Calculated properties

Calculations on In4NSbPAs (space group Cm) (+1.5% strain applied along the [010] axis) with PET-OMat-S+D3(BJ) (machine-learned potential) yield a V/N of 25.4 Å3/atom.
With PET-OMat-S (machine-learned potential), we obtain for Sc2InYN4 (space group R3m) a V/N of 12.7 Å3/atom.
Calculations on ZrAu2CuZn2 (space group C2/m) with PBEsol yield a V/N of 16.0 Å3/atom.
With r²SCAN+rVV10, we obtain for Ag2CaSnSe4 (space group I-42m) a V/N of 28.7 Å3/atom.